DFT results

CuAu-I ordered InGaAs₂, Si–Zn defect pair (Si(In)–Zn(Ga)), In and Ga in alternate (001) planes (the real alloy is mostly random), charge 0, C1 symmetry, local vibrational mode: the 3rd highest of 3 by r2SCAN meta-GGA -> harmonic vibrational frequency 347 cm-1, vibrational wavenumber in the harmonic approximation using a cell with 64 sites and a single k point 342 cm-1, harmonic LVM frequency ω with ³⁰Si instead of ²⁸Si as the defect Si atom 338 cm-1
bare Mo(110), band of the symmetric C-H stretch of CH3 bonded to C (2 modes per cell) at the reacting site after the step AlMe2(OiPr) → AlMe(OiPr)* + Me*, 1.1 nm² cell by rev-vdW-DF2 (remark: such values missed their lab check in r2SCAN+rVV10; the product may have lower forms) -> intensity-weighted ⟨ν̃_harm⟩ 2923 cm-1
α-quartz SiO₂(0001), geminal silanol density 9.7 nm⁻², gain peak (mostly the bend of OH bonded to Hf and Si) in the infrared difference spectrum (after less before, reacting groups only, field normal to the surface, 20 cm-1 line width) of the step O-H* + HfCl4 → O-HfCl3* + HCl, lateral cell size 1.4 nm² by r²SCAN+rVV10 (remark: such values missed their lab check in r2SCAN+rVV10; the product may have lower forms) -> harmonic frequency 1187 cm-1
amorphous InGaZnO4 with 6.9 OH per nm², band of the bend of OH bonded to Ga and W (mixed with the W-F stretch of F bonded to W; the lower in wavenumber of 2 such; one mode per cell) at the reacting site before the step O-H* + O-WF5* → (O)2WF4* + HF (earlier: WF6 binds at O-H and loses F as HF), 1.2 nm² cell by r²SCAN+rVV10 (remark: such values missed their lab check in r2SCAN+rVV10; one small patch, and a learned potential made the glass) -> harmonic frequency 700 cm-1
zinc-blende AlAs (space group F-43m), Si on Al's site next to interstitial H, charge 0, C3v symmetry, local vibrational mode: the highest of 2, mainly a stretch of Si-H by r2SCAN meta-GGA -> harmonic vibrational frequency 1795 cm-1, vibrational wavenumber in the harmonic approximation using a cell with 64 sites and a single k point 1809 cm-1, ω_harm (defect H → D) 1287 cm-1, harmonic LVM frequency ω with ³⁰Si instead of ²⁸Si as the defect Si atom 1793 cm-1
c-In₂O₃, Si–Zn defect pair (Si(In)–Zn(In)), charge 0, C1 symmetry, further mode above the host's phonon bands: the 2nd highest of 2, largest on an O with 3 In as neighbours by r2SCAN meta-GGA (remark: the structure may be metastable in r2SCAN) -> harmonic vibrational frequency 673 cm-1
zinc-blende SiGe, P–F defect pair (P(Ge)–Fᵢ), an ordered alloy, charge 0, C3v symmetry, local vibrational mode: the 5th highest of 5, 2-fold degenerate, in a phonon gap by r2SCAN meta-GGA (remark: its lab check passed, but had no case like this) -> harmonic vibrational frequency 252 cm-1
β-Si₃N₄(0001) with NH₂ and NH coverages of 6.0 and 6.0 nm⁻², band of the rock of NH2 bonded to Si (the highest in wavenumber of 3 such; one mode per cell) at the reacting site before the step N-H* + N-Hf(NH2)3* → (N)2Hf(NH2)2* + NH3 (earlier: HfCl4 binds at N-H and loses Cl as HCl, then NH3 replaces the grafted group's Cl with NH2, releasing HCl (three times)), lateral cell size 1.5 nm² by r²SCAN+rVV10 (remark: such values missed their lab check in r2SCAN+rVV10) -> harmonic frequency 975 cm-1, harmonic frequency with H replaced by D 752 cm-1
2H-WSe₂ (space group P6₃/mmc), O–Ta defect pair (O(Se)–Ta(W)), 2H polytype, at the measured lattice, charge -1, Cs symmetry, local vibrational mode: the 2nd highest of 4 by RPBE -> harmonic vibrational frequency 471 cm-1
pristine Ru(0001), band of the C-C stretch of CH3 bonded to C (2 modes per cell) at the reacting site after the step ZnEt2 → ZnEt* + Et*, lateral cell size 1.0 nm² by DFT (PBEsol) (remark: such values missed their lab check in r2SCAN+rVV10; the product may have lower forms) -> intensity-weighted ⟨ν̃_harm⟩ 999 cm-1
Ge-I, Bi–C defect pair (Bi(Ge)–C(Ge)), at the measured lattice, charge +1, C3v symmetry, local vibrational mode: the highest of 2, 2-fold degenerate by r2SCAN meta-GGA -> harmonic vibrational frequency 528 cm-1, vibrational wavenumber in the harmonic approximation using a cell with 64 sites and a single k point 539 cm-1, harmonic wavenumber ν̃ with the defect's carbon-12 atom replaced by carbon-13 509 cm-1
otherwise hydrogen-covered silicon (110) face, band of the Si-H stretch of SiH3 bonded to Si (2 modes per cell) at the reacting site after the step Si2H6(g) → Si2H5* + H* (at two bonded surface atoms (bare Si and bare Ge)), lateral cell size 1.3 nm² by r²SCAN+rVV10 (remark: the product may have lower forms) -> intensity-weighted ⟨ν̃_harm⟩ 2207 cm-1, 0→1 transition wavenumber (Morse oscillator estimate) 2130 cm-1, harmonic frequency with H replaced by D 1583 cm-1